First-principles data

| Compound | Case | Functional | Remark | ¹¹⁵In NQCC (C_Q) [MHz] |
|---|---|---|---|---|
| low-density a-InGaZnO₄ (ρ = 4.75 g/cm³) | In atom (bonded to 5 O at 2.10 to 2.15 Å), non-defective cell, melt-quench realization 7 | LAK on r2SCAN geometries | such values missed their lab check, which had only other elements; a learned potential made the glass | 267 |